[r²SCAN+rVV10] N-adsorbed Al(111) (θ = 4.8 N/nm², initially adsorbate-free surface), 0.83 nm² supercell (remark: a rebuilt layer, which a real surface needn't reach): number of broken back bonds in the cell = 1
[r²SCAN+rVV10] restructured a-HfO2 with F after substituting 2 F for each of 3.3 O atoms per nm², 1.20 nm² supercell (remark: a rebuilt layer, which a real surface needn't reach; one patch of a glass that a learned potential made; the slab may be too thin): number of broken back bonds in the cell = 5